First-principles data

Si vacancy near the 4H-SiC/nitrided SiO2 interface, polar faces, 3.2 Å into the 4H-SiC from interface 1 (4H-SiC Si face (0001), SiO2 nitrided) / DFT (r2SCAN) (remark: one site in one model; the defect moves or rebonds away from this site; its rebonding leaves an atom further out short of a bond; the same calculation in HSE06 missed its lab check) / defect level (+2/+1) above E_V of 4H-SiC 0.64 eV / defect level (+1/-1) above E_V of 4H-SiC 1.33 eV